crystal	symmetry	method	result
trigonal Nb3SeI6Br	P3m1	r²SCAN+rVV10	mh* (ab plane) 5.1 m0; hole effective mass along the c axis 4.3 m0
monoclinic RbKIn2Cl4	P2/m	r²SCAN+rVV10	a-axis hole effective mass 4.0 m0; hole mass along the b-axis 4.2 m0; effective mass of holes along c* 6.5 m0
monoclinic BaSr(SO3)2	C2/c	r2SCAN	m* of holes at 18° from the a-axis 1.7 m0; hole effective mass mh* at 18° from the (001) normal 3.5 m0; hole mass along the b-axis 34 m0
orthorhombic Rb3Co(NO3)Cl4	Pnma	r²SCAN+U	a-axis hole effective mass 2.9 m0
TlAgSO4	P63	r2SCAN	mh* (ab plane) 2.6 m0
orthorhombic TbSeI	Pmmn	r²SCAN+rVV10	hole mass along the b-axis 0.73 m0; a-axis hole effective mass 0.94 m0; hole effective mass along the c axis 0.97 m0
trigonal ZnCoF6	P-31c	r²SCAN+U	mh* (ab plane) 14 m0; hole effective mass along the c axis 16 m0
monoclinic Ca2SmTaO6	Pc	r2SCAN	hole effective mass mh* at 16° from the (001) normal 5.2 m0; hole mass along the b-axis 6.7 m0; m* of holes at 16° from the a-axis 11 m0
Tl2ZrBr4Cl2	C2/m	r²SCAN+rVV10	hole effective mass along the c axis 0.80 m0; hole mass along the b-axis 1.1 m0; effective mass of holes normal to the (100) plane 3.1 m0
monoclinic BiUSe4	C2/m	r²SCAN+rVV10	hole eff. mass (2° from c) 1.3 m0; effective hole mass along a direction tilted 2° from the normal to the b–c plane 6.0 m0; hole mass along the b-axis 6.1 m0
monoclinic NaInGe2O6	C2/c	r2SCAN	[10−1] hole mass 1.9 m0; hole mass along the b-axis 7.2 m0; hole effective mass mh* at 24° from the (001) normal 9.0 m0
monoclinic Cs4NpBr7	C2/m	r²SCAN+rVV10	hole mass along the b-axis 1.4 m0
monoclinic AgSbCl6	C2/m	r²SCAN+rVV10	[101] hole mass 0.63 m0; hole mass along the b-axis 3.7 m0; hole effective mass at 2° from [10−1] 22 m0
monoclinic Bi3SbS6	P21/m	r²SCAN+rVV10	hole mass along the b-axis 0.78 m0; a-axis hole effective mass 1.8 m0; effective mass of holes along c* 6.7 m0
orthorhombic Gd5Lu3O12	I212121	r2SCAN	a-axis hole effective mass 4.4 m0; hole mass along the b-axis 5.5 m0; hole effective mass along the c axis 7.3 m0
rhombohedral Rb4BiNp3S8	R-3m	r²SCAN+rVV10	mh* (ab plane) 1.1 m0; hole effective mass along the c axis 22 m0
triclinic C10H9Cl2N3Zn	P-1	r²SCAN+rVV10	hole effective mass at 16° from [1−10] 4.5 m0; m* of holes at 21° from the a-axis 7.5 m0; hole effective mass mh* at 2° from the (001) normal 44 m0
Fr3BrF2	Immm	r²SCAN+rVV10	a-axis hole effective mass 1.9 m0; hole mass along the b-axis 3.7 m0
monoclinic Rb2LiVBr6	C2/m	r²SCAN+U+rVV10	hole effective mass at 26° from [10−1] 8.9 m0; hole effective mass at 11° from [101] 11 m0; hole mass along the b-axis 13 m0
monoclinic C8H20Br4N2Pb	P21/c	r²SCAN+rVV10	hole effective mass along the c axis 0.44 m0; hole mass along the b-axis 0.45 m0
monoclinic Ca2Pd(PO4)2	C2/m	r2SCAN	hole mass along the b-axis 1.8 m0
orthorhombic KGe3As3	Pnma	r²SCAN+rVV10	hole effective mass along the c axis 0.48 m0; hole mass along the b-axis 0.68 m0; a-axis hole effective mass 1.5 m0
KZn4As2P	P4/mmm	r2SCAN	mh* (ab plane) 0.38 m0; hole effective mass along the c axis 20 m0
monoclinic NaBa2AlP3	C2/m	r²SCAN+rVV10	hole mass along the b-axis 0.33 m0; a-axis hole effective mass 0.39 m0